According to HSE06@PBE, a sheet of monoclinic InSe (C2/m) (4 layers) has an ionization potential of 5.8 eV. According to rVV10, an atomically thin sheet of HfSSe (P3m1, trigonal) (3-layer slab) has an electron affinity (EA) of 5.2 eV. At the MACE-MPA-0 (machine-learned potential) level, V$_{\mathrm{O}}^{×}$ in niobium monoxide (NbO) (Pm$\bar{3}$m, cubic) (Nb-rich environment, 24 atoms per supercell) shows a formation energy of 1.7 eV. At the LDA level, I$_{\mathrm{Te}}$ (next to 1 Hf and 2 Ta) in TaHfTe$_{4}$ (P2/m, monoclinic) (with 25% iodine) shows a DOS within ~0.4 eV of E$_{F}$ of 0.592 states/eV per atom. At the PBE level, V$_{\mathrm{Se}}^{×}$ in Pb$_{3}$S$_{2}$Se (P$\bar{3}$m1, trigonal) (simulation box of 36 atoms) shows a computed widest band gap in the vicinity of the Fermi level of 0.213 eV and a computed E$_{LUMO}$ − E$_{HOMO}$ of 0.213 eV. At the LDA level, Ga$_{2}$PAs (P3m1, trigonal) shows an E$_{form}$ of -0.3 eV/atom. According to LDA, V$_{\mathrm{Hf}}^{×}$ (site 3 of 3) in ZrHf$_{3}$Se$_{8}$ (P2/m, monoclinic) (relative to the pure elements, supercell of 24 atoms) (remark: doubtful: it includes the strain energy of another functional's geometry) has a formation energy of 7.1 eV. According to PBEsol, Ni$_{6}$FeMn (P4/mmm, tetragonal) has a DOS within ~0.4 eV of E$_{F}$ of 0.815 states/eV per atom, a spin polarization around the Fermi energy of -21.91 % and a largest local spin magnetic moment μ$_{spin}$ of 3.127 μ_B. At the PBE0@PBE level, Sn2SiS4 (P21/c) shows a computed widest band gap in the vicinity of the Fermi level of 3.190 eV and a computed E$_{LUMO}$ − E$_{HOMO}$ of 3.190 eV. When it is measured, the band gap is 2.0 eV (monoclinic). At the LDA level, GeSb (Fm-3m) shows an E$_{form}$ of 0.1 eV/atom. According to PBE, the (100) surface of InBi (P4/nmm) (12.2 Å film) (remark: doubtful: it includes the strain energy of another functional's geometry) has a surface energy γ of 0.4 J/m². At the r2SCAN level, TiZrN2 (P4/mmm) shows a DOS within ~0.2 eV of E$_{F}$ of 0.411 states/eV per atom and an average Fermi velocity of 7.424 10⁵ m/s. At the r2SCAN level, WHf (110) (Pm$\bar{3}$m, cubic) (14.0 Å thick film) (remark: doubtful: it includes the strain energy of another functional's geometry) shows a surface energy γ of 2.3 J/m². At the rSCAN level, a (001) film of CaO (about 14 Å thick) shows an electron affinity (EA) of 0.9 eV. According to SevenNet-l3i5 (machine-learned potential), a (11$\bar{2}$0)-oriented surface of copper aluminum telluride (CuAlTe$_{2}$) (R$\bar{3}$m, rhombohedral) (5.9 Å thick film) has a surface energy γ of 0.5 J/m². According to HSE06@PBE, cubic gallium(III) arsenide (110) (8.1 Å thick film) has a computed E$_{g}$ of 1.7 eV. Experimentally, bulk GaAs (F-43m) has a band gap of 1.43 eV (bulk). According to SCAN, a neutral Se vacancy (next to 3 W) in TaWSe2Te2 (P3m1) (24-atom cell) (remark: doubtful: the cells may differ in a second way, such as a distortion that only some of them made, so their differences needn't come from the stated change) has a DOS within ~0.4 eV of E$_{F}$ of 0.438 states/eV per atom. According to optB88-vdW, vacancy-ordered double perovskite cesium hexachlorotellurate (111) (18.1 Å thick film) has an electron affinity (EA) of 3.6 eV. At the PBE+D3(BJ) level, SnMg$_{2}$Li (010) (Cm, monoclinic) (9.7 Å thick film) shows an electron work function of 3.2 eV. According to rev-vdW-DF2, Pt$_{3}$MoSSe$_{4}$Te$_{3}$ (Pm, monoclinic) has a DOS within ~0.4 eV of E$_{F}$ of 0.615 states/eV per atom. At the PBE level, delafossite silver indium oxide (10$\bar{1}$0) (5.8 Å thick film) shows a mean distance to the closest neighbouring atom of 2.053 Å, a separation of the film's two opposite outermost atomic planes of 6.683 Å and a shortest interatomic distance d$_{min}$ of 1.975 Å. According to PBE, trigonal tellurium (0001) (10.0 Å thick film) has an electron work function of 4.5 eV. When Te (P3121) is measured, the work function is 4.8 eV (photoelectric). At the PW91 level, the (110) surface of zinc-blende AlAs (F-43m) (6.1 Å film) (remark: doubtful: it includes the strain energy of another functional's geometry) shows a surface energy γ of 0.8 J/m². At the PBE+D3(BJ) level, Hf$_{\mathrm{i}}^{×}$ in SmSI-type hafnium nitride chloride (biaxially strained by +1.6% in the (0001) plane (ordered-cell indices), supercell of 24 atoms) (remark: doubtful) shows a largest local spin magnetic moment μ$_{spin}$ of 0.709 μ_B.